DFT results

## NiCo$_{2}$Se$_{4}$ (010) surface (C2/m), 5.3 Å thin film
PBEsol results
surface energy per unit area: 0.69 J m-2

## HgSbP (P3m1), germanium substitutional on antimony (GeSb), substitution level 1/9
PBEsol results
unit cell dimension a: 3.823 Å
length of lattice vector c: 5.417 Å
average distance from the dopant site to its 3 nearest neighbors: 2.484 Å
lattice volume change on a per-atom basis: -0.903 %

## δ′-Ti$_{2}$N (101) surface, 14.9 Å thin film
PBEsol results
WF: 2.86 eV

## ZrIn$_{6}$ (Fm$\bar{3}$m), magnesium substitutional on indium (MgIn), substitution level 1/24
HSE06 results
near-Fermi-level density of states (DOS, window half-width ≈ 0.4 eV): 0.452 states/eV per atom

## V$_{8}$Zn (I4/mmm), molybdenum substitutional on vanadium (Mo$_{\mathrm{V}}$) (next to 12 V and 2 Zn), substitution level 1/24
r2SCAN results
unit cell dimension a: 8.857 Å
length of lattice vector c: 3.079 Å
average distance from the dopant site to its 14 nearest neighbors: 2.783 Å
lattice volume change on a per-atom basis: 0.688 %

## Cu$_{5}$AlP (P4/mmm), tellurium substitutional on phosphorus (TeP), substitution level 1/4
PBEsol results
near-Fermi-level density of states (DOS, window half-width ≈ 0.4 eV): 0.315 states/eV per atom

## CsPdTe (C2/m), neutral palladium monovacancy (VPd), 36 atoms per supercell, pure elements as reference
r²SCAN+SOC results
remark: doubtful: it includes the strain energy of another functional's geometry
formation energy: 0.50 eV

## NiCu$_{3}$O$_{6}$ (Cmmm), hydrogen substitutional on oxygen (HO) (4-fold site), substitution level 1/18
r²SCAN+rVV10 results
remark: doubtful: it includes the strain energy of another functional's geometry
energy of substitution: 1.59 eV

## SrAg$_{5}$In, (100)-oriented film, approximately 7 Å thick, with Au on the outermost Ag sites
PBEsol results
theoretical bandgap energy: 0.00 eV

## Ge5Si (P21/m), (010) surface, 8.0 Å film, hydrogen-capped
HSE06 results
theoretical direct band gap: 1.787 eV
surface energy γ relative to the bulk crystal and gas-phase H$_{2}$: 0.252 J m-2

## FePt$_{5}$Zn$_{4}$ (110) surface (P4/mmm), 6.0 Å thin film
HSE06 results
WF: 4.70 eV

## BaAgCuSb$_{2}$ (P4/nmm)
r²SCAN+SOC results
near-Fermi-level density of states (DOS, window half-width ≈ 0.4 eV): 0.322 states/eV per atom

## Sr$_{2}$InRh$_{3}$Sn$_{4}$ (P$\bar{4}$m2)
r2SCAN results
unit cell dimension a: 4.561 Å
length of lattice vector c: 11.28 Å

## PtGe2 (Fm-3m), (311) surface, 9.0 Å film
BLYP results
near-Fermi-level density of states (DOS, window half-width ≈ 0.2 eV): 0.413 states/eV per atom

## BaRhCu$_{2}$ (R3m)
r2SCAN results
atomic volume: 21.8 Å³/atom

## CoPt$_{2}$Ni, (100)-oriented film, ~9 Å thick ({110} of the parent tetragonal lattice), outermost Pt replaced by Ru
HSE06 results
near-Fermi-level density of states (DOS, window half-width ≈ 0.2 eV): 0.318 states/eV per atom
spin polarisation near the Fermi level: -15.35 %
highest spin magnetic moment among all atomic sites: 2.408 μ_B

## TiP2O6F2 (P-3m1)
SevenNet-l3i5+D3(BJ) (machine-learned potential) results
remark: without LO-TO splitting
highest optical phonon frequency at Γ: 1124 1/cm

## CaAgGe$_{2}$, (010)-oriented film, about 8 Å thick, orientation given in the ordered crystal's axes, with cadmium in place of the outermost silver
HISS results
theoretical bandgap energy: 0.00 eV

## Mg$_{3}$Pb$_{4}$S$_{7}$ (R$\bar{3}$m), neutral magnesium monovacancy (VMg) (site 1 of 2), 42-atom supercell
PBEsol results
near-Fermi-level density of states (DOS, window half-width ≈ 0.4 eV): 0.272 states/eV per atom

## LaCuZnGa2 (I-4m2), (100) surface, 6.4 Å film
BEEF-vdW results
remark: doubtful: it includes the strain energy of another functional's geometry
surface energy per unit area: 1.18 J m-2

## SrBi$_{2}$O$_{4}$ (R$\bar{3}$m), germanium substitutional on bismuth (GeBi), substitution level 1/8
HSE06+D3(BJ) results
remark: doubtful
theoretical widest band gap in the vicinity of the Fermi level: 1.401 eV
M$_{tot}$ per cell: 0.500 μ_B
highest spin magnetic moment among all atomic sites: 0.073 μ_B

## La$_{8}$RhGe$_{5}$ (I$\bar{4}$)
PBEsol+DMFT results
maximum long-time d-shell magnetic moment in the paramagnetic phase: 0.020 μ_B
instantaneous d-shell moment (maximum over sites): 1.180 μ_B

## BaAg$_{2}$Te$_{2}$ (010) surface (Pnma), 6.9 Å thin film
HISS results
remark: doubtful: it includes the strain energy of another functional's geometry
surface energy per unit area: 0.47 J m-2

## ZrHf$_{2}$SeS$_{5}$ (Cm)
rev-vdW-DF2 results
atomic volume: 22.6 Å³/atom